DFT results

At the PBEsol on HSE06 bands + SOC level, half-Heusler HfPtGe (+2.4% axial strain in the [001] direction) shows an electron mobility averaged over all directions at 300 K of 66.59 cm²/(V s), an electron mobility μ$_e$ in the loading direction at T = 300 K of 75.97 cm²/(V s), an average electron mobility perpendicular to the stress at 300 K of 61.90 cm²/(V s), a p-type carrier mobility at 300 K (orientational average) of 265.8 cm²/(V s), a 300 K mobility of holes in the loading direction of 236.0 cm²/(V s) and a mean transverse hole mobility μ$_h$ (⊥ loading axis, T = 300 K) of 280.6 cm²/(V s).
At the PBEsol on HSE06 bands + SOC level, InGaN$_2$ [P3m1] (-1% (0001) biaxial strain) shows an electron mobility averaged over all directions at 300 K of 1659 cm²/(V s), an average electron mobility μ$_e$ parallel to the strain plane at 300 K of 1525 cm²/(V s), an electron mobility μ$_⊥$ (perpendicular to the strained plane, T = 300 K) of 1927 cm²/(V s), a p-type carrier mobility at 300 K (orientational average) of 48.22 cm²/(V s), a mean mobility of holes parallel to the strained plane at 300 K of 55.87 cm²/(V s) and a hole mobility μ$_⊥$ at 300 K (perpendicular to the strain plane) of 32.90 cm²/(V s).
At the PBEsol on HSE06 bands + SOC level, AlB2N2P [I-4m2] (+2.4% biaxial strain in the (001) plane) shows an electron mobility averaged over all directions at 300 K of 213.3 cm²/(V s), an average electron mobility μ$_e$ parallel to the strain plane at 300 K of 272.8 cm²/(V s), an electron mobility μ$_⊥$ (perpendicular to the strained plane, T = 300 K) of 94.23 cm²/(V s), a p-type carrier mobility at 300 K (orientational average) of 89.75 cm²/(V s), a mean mobility of holes parallel to the strained plane at 300 K of 107.9 cm²/(V s) and a hole mobility μ$_⊥$ at 300 K (perpendicular to the strain plane) of 53.39 cm²/(V s).
According to PBEsol on HSE06 bands + SOC, ScAlN$_2$ [R$\bar{3}$m] (sheared by +1.12% between the [0001] and [11$\bar{2}$0] axes) has an electron mobility averaged over all directions at 300 K of 508.8 cm²/(V s) and a p-type carrier mobility at 300 K (orientational average) of 322.9 cm²/(V s).
At the PBEsol on HSE06 bands + SOC level, zinc monoxide (ZnO) shows an electron mobility averaged over all directions at 300 K of 316.3 cm²/(V s), a basal-plane component of the electron mobility tensor at 300 K of 340.7 cm²/(V s), an electron mobility along the c axis at 300 K of 267.5 cm²/(V s), an average electron mobility μ$_e$ parallel to the strain plane at 300 K of 340.7 cm²/(V s) and an electron mobility μ$_⊥$ (perpendicular to the strained plane, T = 300 K) of 267.5 cm²/(V s). When ZnO (P63mc) is measured, the electron mobility is 200 cm²/(V s) (adamantine, 300 K, Hall mobility), the electron mobility is 150 cm²/(V s) (wurtzite, single crystal, in the basal plane, 300 K, Hall mobility) and the electron mobility is 96 cm²/(V s) (hexagonal, single crystal, 6.6e+17 carriers per cm³, along c, Hall mobility, hydrothermal, n-type).
According to PBEsol on HSE06 bands + SOC, antifluorite disodium selenide (at a pressure of 0.5 GPa) has an electron mobility averaged over all directions at 300 K of 112.9 cm²/(V s).
According to PBEsol on HSE06 bands + SOC, ScGaN$_2$ [P3m1] has an electron mobility averaged over all directions at 300 K of 676.6 cm²/(V s), a basal-plane component of the electron mobility tensor at 300 K of 836.3 cm²/(V s), an electron mobility along the c axis at 300 K of 357.2 cm²/(V s), an average electron mobility μ$_e$ parallel to the strain plane at 300 K of 836.3 cm²/(V s) and an electron mobility μ$_⊥$ (perpendicular to the strained plane, T = 300 K) of 357.2 cm²/(V s).
According to PBEsol on HSE06 bands + SOC, MgZnSe$_2$ [R$\bar{3}$m] (-3.6% axial strain in the [0001] direction) has an electron mobility averaged over all directions at 300 K of 173.7 cm²/(V s), an electron mobility μ$_e$ in the loading direction at T = 300 K of 168.4 cm²/(V s), an average electron mobility perpendicular to the stress at 300 K of 176.3 cm²/(V s), a p-type carrier mobility at 300 K (orientational average) of 22.27 cm²/(V s), a 300 K mobility of holes in the loading direction of 51.21 cm²/(V s) and a mean transverse hole mobility μ$_h$ (⊥ loading axis, T = 300 K) of 7.801 cm²/(V s).